α-cristobalite SiO2(101) with a single-silanol density of 4.9 nm⁻², band of the bend of OH bonded to Si (mixed with the Si-O stretch of OH bonded to Si; motion of the slab's own bonds; one mode per cell) at the reacting site before the step O-H* + Ir(EtCp)(cod) → O-Ir(cod)* + EtCpH (cod = 1,5-cyclooctadiene), 1.6 nm² surface cell by r2SCAN+rVV10 (remark: such values missed their lab check in r2SCAN+rVV10) → vibrational frequency in the harmonic approximation 983 cm^-1